Calculated properties

When antipolar orthorhombic (Pbca) ZrO₂ doped with 12.5 cat.% La, charge-compensated by oxygen vacancies on 3.12% of the O sites (clamped to the polar phase's (111) plane at -2% biaxial strain, in its own lowest orientation, one quasi-random Zr28La4O62 cell) is calculated with DFT-r2SCAN (remark: not checked against measurements), the pseudocubic lattice parameter, shortest axis is 5.136 Å, the intermediate pseudo-cubic cell parameter is 5.159 Å and the longest edge of the pseudocubic cell is 5.242 Å.
We ran DFT-PBEsol on polar orthorhombic (Pca21) HfO₂ with Gd on 6.25% of the cation sites and compensating vacancies on 1.56% of the O sites (clamped to the polar phase's (111) plane at 0% biaxial strain, in its own lowest orientation, one quasi-random Hf30Gd2O63 cell) (remark: not checked against measurements) and found that its pseudocubic lattice parameter, shortest axis is 5.038 Å, its intermediate pseudo-cubic cell parameter is 5.080 Å and its longest edge of the pseudocubic cell is 5.242 Å.
We ran DFT-r2SCAN on Ho-doped monoclinic HfO₂ (P21/c) with Ho on 6.25% of cation sites and charge-compensating vacancies on 1.56% of O sites (stress-free, one quasi-random Hf30Ho2O63 cell) (remark: not checked against measurements) and found that its pseudocubic lattice parameter, shortest axis is 5.149 Å, its intermediate pseudo-cubic cell parameter is 5.190 Å and its longest edge of the pseudocubic cell is 5.318 Å.
We ran r²SCAN+rVV10 on monoclinic ZrO₂:S (P21/c, S on 1.56% of anion sites) (stress-free, Zr32O63S cell) (remark: not checked against measurements) and found that its pseudocubic lattice parameter, shortest axis is 5.131 Å, its intermediate pseudo-cubic cell parameter is 5.254 Å and its longest edge of the pseudocubic cell is 5.267 Å.
When antipolar orthorhombic (Pbca) HfO2 with Al on 12.5% of the cation sites, Si on 6.25% of the cation sites and compensating vacancies on 3.12% of the O sites (stress-free, one quasi-random Hf26Al4Si2O62 cell) is calculated with DFT-PBEsol (remark: not checked against measurements), the pseudocubic lattice parameter, shortest axis is 4.942 Å, the intermediate pseudo-cubic cell parameter is 5.012 Å and the longest edge of the pseudocubic cell is 5.147 Å.
When antipolar orthorhombic (Pbca) ZrO2 with N on 1.56% of the anion sites and H on 1.56% of the anion sites (stress-free, Zr32O62NH cell) is calculated with DFT (LDA) (remark: not checked against measurements), the pseudocubic lattice parameter, shortest axis is 4.988 Å, the intermediate pseudo-cubic cell parameter is 5.039 Å and the longest edge of the pseudocubic cell is 5.208 Å.
We ran DFT-HSE06 on monoclinic (P21/c) Hf0.5Zr0.5O2 with Sr on 3.12% of the cation sites, compensating vacancies on 1.56% of the O sites and uncompensated vacancies on 1.56% of the O sites (stress-free, one quasi-random Zr16Hf15SrO62 cell) (remark: not checked against measurements) and found that its pseudocubic lattice parameter, shortest axis is 5.144 Å, its intermediate pseudo-cubic cell parameter is 5.199 Å and its longest edge of the pseudocubic cell is 5.313 Å.
When polar orthorhombic (Pca21) Hf₀.₅Zr₀.₅O₂ with Sc on 12.5% of the cation sites and compensating vacancies on 3.12% of the O sites (clamped to the polar phase's (111) plane at -2% biaxial strain, in its own lowest orientation, one quasi-random Hf14Zr14Sc4O62 cell) is calculated with DFT-r2SCAN (remark: not checked against measurements; the best-oriented polar phase is strongly distorted), the pseudocubic lattice parameter, shortest axis is 5.042 Å, the intermediate pseudo-cubic cell parameter is 5.071 Å and the longest edge of the pseudocubic cell is 5.182 Å.
We ran DFT-PBEsol on Hf₀.₅Zr₀.₅O₂ in the antipolar Pbca structure, dual-substituted on the cation sublattice with 3.12% Al and 3.12% P (stress-free, one quasi-random Hf15Zr15AlPO64 cell) (remark: not checked against measurements) and found that its pseudocubic lattice parameter, shortest axis is 5.004 Å, its intermediate pseudo-cubic cell parameter is 5.062 Å and its longest edge of the pseudocubic cell is 5.227 Å.
When Eu-doped monoclinic Hf₀.₅Zr₀.₅O₂ (P21/c) with Eu on 12.5% of cation sites and charge-compensating vacancies on 3.12% of O sites (stress-free, one quasi-random Hf14Zr14Eu4O62 cell) is calculated with DFT (LDA) (remark: not checked against measurements), the pseudocubic lattice parameter, shortest axis is 5.125 Å, the intermediate pseudo-cubic cell parameter is 5.187 Å and the longest edge of the pseudocubic cell is 5.266 Å.
We ran DFT-PBEsol on antipolar orthorhombic (Pbca) ZrO2 with Si on 3.12% of the cation sites and Ce on 3.12% of the cation sites (stress-free, one quasi-random Zr30SiCeO64 cell) (remark: not checked against measurements) and found that its pseudocubic lattice parameter, shortest axis is 5.025 Å, its intermediate pseudo-cubic cell parameter is 5.083 Å and its longest edge of the pseudocubic cell is 5.240 Å.
When polar orthorhombic (Pca21) Hf0.5Zr0.5O2 with Ba on 3.12% of the cation sites and compensating vacancies on 1.56% of the O sites (clamped to the polar phase's (111) plane at +1% biaxial strain, in its own lowest orientation, one quasi-random Zr16Hf15BaO63 cell) is calculated with DFT (LDA) (remark: not checked against measurements), the pseudocubic lattice parameter, shortest axis is 5.022 Å, the intermediate pseudo-cubic cell parameter is 5.053 Å and the longest edge of the pseudocubic cell is 5.238 Å.
When holmium-doped tetragonal ZrO₂ (space group P42/nmc) with Ho on 6.25% of its cation sites and compensating vacancies on 1.56% of its O sites (stress-free, one quasi-random Zr30Ho2O63 cell) is calculated with DFT-HSE06 (remark: not checked against measurements), the pseudocubic lattice parameter, shortest axis is 5.092 Å, the intermediate pseudo-cubic cell parameter is 5.098 Å and the longest edge of the pseudocubic cell is 5.182 Å.
When antipolar orthorhombic (Pbca) HfO2 with Sr on 3.12% of the cation sites and Ta on 6.25% of the cation sites (stress-free, one quasi-random Hf29Ta2SrO64 cell) is calculated with DFT-r2SCAN (remark: not checked against measurements), the pseudocubic lattice parameter, shortest axis is 5.015 Å, the intermediate pseudo-cubic cell parameter is 5.074 Å and the longest edge of the pseudocubic cell is 5.236 Å.
When antipolar orthorhombic (Pbca) Hf0.5Zr0.5O2 with Mg on 3.12% of the cation sites and compensating vacancies on 1.56% of the O sites (clamped to the polar phase's (001) plane at +3% biaxial strain, in its own lowest orientation, one quasi-random Zr16Hf15MgO63 cell) is calculated with r²SCAN+rVV10 (remark: not checked against measurements), the pseudocubic lattice parameter, shortest axis is 4.896 Å, the intermediate pseudo-cubic cell parameter is 5.189 Å and the longest edge of the pseudocubic cell is 5.399 Å.
We ran r²SCAN+rVV10 on antipolar orthorhombic (Pbca) Hf₀.₇₅Zr₀.₂₅O₂ doped with 6.25 cat.% Al, charge-compensated by oxygen vacancies on 1.56% of the O sites (stress-free, one quasi-random Hf23Zr7Al2O63 cell) (remark: not checked against measurements) and found that its pseudocubic lattice parameter, shortest axis is 4.988 Å, its intermediate pseudo-cubic cell parameter is 5.049 Å and its longest edge of the pseudocubic cell is 5.200 Å.